Simulation summary

formula	space group	functional	result
F5N2Nb	Imm2	r²SCAN+rVV10	electron mass parallel to the c-axis 2.1 m0; me*[010] 15 m0; electron effective mass along a 21 m0
AlBiCl4Te	I-4	r²SCAN	r2SCAN Eg w/o SOC 2.42 eV
AgCl6LiTc	P-31c	r²SCAN shifted to the HSE06 gap	long-wavelength limit of the optical refractive index n∞ 2.12; optical permittivity ε_opt 4.50; n at 589 nm 2.28; optical birefringence (λ → ∞) 0.022; Δn(589 nm) 0.041; threshold energy for direct absorption of 1 per micrometer 2.74 eV
AlNi2Ti5Zr2	P4/mbm	r²SCAN	DOS at EF 0.88 per eV per atom